HSE06-D3(BJ)//r²SCAN+rVV10 predicts that the reaction Cl* + H* → HCl(g) (recombinative desorption) at an adatom and the nearest rest atom (N-H and Ga-Cl) on 2×2-reconstructed GaN(0001) with N adatoms and H termination outside the reaction site (surface cell area 1.05 nm²) (remark: not checked against measurements) has a reaction energy including product desorption of 4.67 eV.
rev-vdW-DF2//r²SCAN+rVV10 predicts that the reaction C2H4(g) → C2H4* (addition to dangling bonds; one C atom bonds to the bare site) at a bare Si atom at a step's edge on otherwise H-passivated 4H-SiC(000-1) surface with bilayer-high steps (H on an adjacent Si, 2.62 nm² surface cell) (remark: not checked against measurements) has an energy of reaction, from isolated reactants to product of -0.78 eV.
rev-vdW-DF2//r²SCAN+rVV10 predicts that the reaction O-H* + AlMe3 → O-AlMe2* + CH4 (AlMe3 = trimethylaluminium) on amorphous Al2O3 surface bearing 7.2 OH groups per nm² (1.11 nm² surface unit cell) (remark: not checked against measurements; one patch of a glass that a learned potential made; the slab has a lower form) has an adsorbed-product state energy with respect to the isolated reactants of -3.29 eV, an energy of the separated products relative to the separated reactants of -3.10 eV and a ΔE_des (gaseous product) of 0.19 eV.
rev-vdW-DF2//r²SCAN+rVV10 predicts that the reaction AlMe3 → C3H8Al* + H* (by C-H scission; AlMe3 = trimethylaluminium) at a full inhibitor layer of (dimethylamino)trimethylsilane (bound by SiMe3(NMe2) → SiC5H14N* + ½ H2; 1.9 per nm²) on bare Ru(0001) (1.57 nm² cell) (remark: not checked against measurements; the inhibitors move aside, over an unknown barrier) has an adsorbed-product state energy with respect to the isolated reactants of -1.63 eV.